r²SCAN+rVV10 run on clean Si(001)-2×1, calculated in a cell of four dimers, neutral Pb atom on Si's site, surface cell area 1.18 nm² finished: average Pb–host bond length for Pb in the sixth atomic layer = 2.58 Å, average Pb–host bond length, ninth atomic layer = 2.57 Å
r²SCAN+rVV10 run on O/Pd(111) with 7.6 O atoms nm⁻² adsorbed on the originally clean surface, surface unit cell of 0.79 nm² (remark: a rebuilt layer, which a real surface needn't reach; from a provisional projection; its electronic state is in doubt; r2SCAN+rVV10's magnetism here may be an artefact) finished: average ICOHP of the O-Pd bonds for added O coordinated to 3 Pd = -3.21 eV, ⟨ICOBI⟩(O–Pd), added O, CN_Pd = 3 = 0.44
HSE06 on r²SCAN geometries run on amorphous InGaZnO_x (In/Ga/Zn molar ratio 1/4/1), O atom (bonded to 3 Ga; 2.89 Å from the defect) at an O vacancy holding two H (charge +2; as one H on metal and a hydroxyl; the missing O was bonded to 2 Ga and 1 Zn; nearest metals Ga at 1.8 Å, Ga at 1.9 Å, Zn at 2.6 Å, Ga at 2.9 Å and Ga at 3.7 Å) (remark: such values missed their lab check; a learned potential made the glass) finished: ¹⁷O quadrupolar coupling constant C_Q = 6.50 MHz
HSE06 run on alpha-Al2O3, silicon-lanthanum pair (Si_Al–La_Al), charge 0, spin 1/2, about C1 symmetry, nucleus: O with 1 Si at 1.71 Å, 2 Al at 1.83 to 1.93 Å and 1 La at 2.55 Å, 1.71 Å from the atom with the most spin (remark: this charge is never the stable one; the sign means little, as η is near 1) finished: ¹⁷O quadrupole coupling constant = -3.60 MHz, quadrupole asymmetry parameter = 0.99
optB86b-vdW on r²SCAN geometries run on Mo3Si (Pm-3n), copper hopping between interstitial positions (remark: not checked against measurements) finished: migration barrier in all three dimensions = 0.25 eV, formation energy of the highest transition state for Cu migration, referenced to bulk Cu = 6.05 eV
r²SCAN run on amorphous InGaO_x (In/Ga = 1/5), Ga atom (bonded to 5 O; 3.57 Å from the defect) at interstitial H (charge -1; as H on metal; nearest metals Ga at 1.5 Å, Ga at 2.7 Å, Ga at 2.8 Å, Ga at 2.9 Å and Ga at 3.1 Å) (remark: not checked against measurements; a learned potential made the glass; usually not the lowest form at this charge; without the cell's charged background, about 0.2 eV higher per unit of positive charge; with the core hole its sign may differ) finished: initial-state Ga 1s binding energy relative to the average for gallium in the defect-free film = -0.29 eV, Ga 1s BE shift (initial state only, same atom, defective minus pristine) = -0.18 eV
RPBE run on Al-substituting Cu at the [001] symmetric tilt Σ5 (210) grain boundary in CsCl-type NiAl, solute coverage of one atom per 0.73 nm² (remark: not checked against measurements) finished: solute-induced change in the work of separation per solute atom in the Rice-Wang model, solute staying where cleavage leaves it (negative = embrittling) = 0.26 eV
HSE06 run on C-type Y2O3, fluorine-aluminum pair (F_O–Al_Y), most stable configuration of each charge state (remark: not checked against measurements) finished: lowest principal value of the elastic dipole tensor for q = -1, E_F = E_VBM (positive = expansive) = -3.8 eV, middle principal elastic dipole moment at charge -1, Fermi level at VBM (sign convention: positive expands the crystal) = -1.1 eV, largest principal value of the elastic dipole tensor in charge state -1 with the Fermi level at the VBM (positive for lattice expansion) = 11.1 eV
r²SCAN run on amorphous InGaO_x (In/Ga = 1/1), O atom (bonded to 1 In and 2 Ga; to 2 In and 2 Ga without the defect; 2.60 Å from the defect) at an O vacancy (charge +2; the missing O was bonded to 3 In and 1 Ga; nearest metals In at 2.1 Å, Ga at 2.2 Å, In at 2.3 Å, In at 2.6 Å and Ga at 3.4 Å) (remark: not checked against measurements; a learned potential made the glass; without the cell's charged background, about 0.2 eV higher per unit of positive charge; with the core hole its sign may differ) finished: initial-state O 1s binding energy relative to the average for oxygen in the defect-free film = 0.67 eV, O 1s BE shift (initial state only, same atom, defective minus pristine) = 0.49 eV
a mean-field microkinetic model on r²SCAN+rVV10//rev-vdW-DF2 (worse than guessing on published processes) run on thermal ScBr3–SiH2Cl2 ALD of ScSi onto a ScSi(010) slab terminated by both Sc and Si (axes c < a < b), doses: 10 Pa for 2 s then 100 Pa for 10 s, with 5 s purges (remark: this model missed its lab check; the model has no silicide that is richer in Si; some by-products' volatility is assumed; no growth of ScSi; that may be false, as this functional puts deposition too far uphill) finished: net growth per cycle of scandium at a deposition temperature of 100 °C = 0.00 atoms/nm², net growth per cycle of scandium at a deposition temperature of 200 °C = 0.00 atoms/nm², net growth per cycle of scandium at a deposition temperature of 300 °C = 0.00 atoms/nm², net growth per cycle of scandium at a deposition temperature of 400 °C = 0.00 atoms/nm²
RPBE//rev-vdW-DF2 run on conversion of adsorbed dicarbonyl(cyclopentadienyl)ethylruthenium to Ru(CH3CH)Cp(CO)2* + H* on Ru(10-15) precovered by 4.1 C2H5 per nm², 1.69 nm² surface supercell (remark: the reactant is unbound in this method, so this means little) finished: forward barrier E_a,fwd, referenced to the adsorbed reactant = 0.10 eV
binary-encounter-Bethe (BEB) theory on G0W0 levels//ωB97X-D3(BJ) run on gaseous C3F3, name: trifluoropropargyl radical (remark: this method missed its lab check) finished: peak electron-impact TICS = 8.53 Å²